| formula | symmetry | method | volume [Å³/atom] |
|---|---|---|---|
| LuAlF6 | R-3 | r2SCAN0 | 14.4 |
| HfTeS | Cm | r2SCAN+rVV10 | 27.6 |